Simulation summary

Ag3VSe4 (Pmn2_1)
functional: HSE
calculated energy gap: 1.03 eV